Formula  Space group  Theory  Bulk elastic modulus [GPa]
hexagonal TaNbN2  P-6m2  PET-OMat-S (machine-learned potential)  329
hexagonal Li6CoBi2  P-62m  PET-OMat-S (machine-learned potential)  25